Computed values

HISS gives ScCuAl2 (P4/mmm) a C13 of 61.84 GPa, a C33 of 150.6 GPa, a C44 of 88.48 GPa, a VRH Poisson's ratio of 0.209, a polycrystalline longitudinal sound velocity of 6.667 km/s and a polycrystalline transverse sound velocity of 4.042 km/s.
PET-OMat-S (machine-learned potential) predicts that monoclinic Ba2BiSbO6 ([100] axis strained uniaxially by +1%) has an energy difference ΔE with respect to the unstrained lattice of 0.700 meV atom⁻¹ and an axial stress under uniaxial loading (tensile positive) of 1.442 GPa.